DFT results

* amorphous SiO2 surface bearing 4.1 OH per square nanometer, etch step (*O)Si(OH)3 + H2O(g) → *OH + Si(OH)4(g) (H2O breaking the last Si-O back bond; once the site has reacted with 2 H2O), reacting Si initially has O nearest neighbors at 1.61, 1.61, 1.63 and 1.65 Å and loses its bond to the one at 1.63 Å, 1.45 nm² cell: HSE06-D3(BJ)//r2SCAN+rVV10 with a CCSD(T) cluster correction (remark: r2SCAN+rVV10 missed its lab check on barriers; one patch of a glass that a learned potential made; one site of one small amorphous model; the surface is metastable, as it has a lower form) activation barrier relative to the adsorbed reactants 1.78 eV, ΔE‡ measured from the separated reactants 1.13 eV, reverse activation energy relative to the adsorbed products 1.51 eV